Simulation summary

[r2SCAN] CuNbO3 in R-3c, no. 167: electron effective mass = 0.60 electron masses
[r2SCAN] MgZnPdF6 in P-31c: electron effective mass = 38.00 electron masses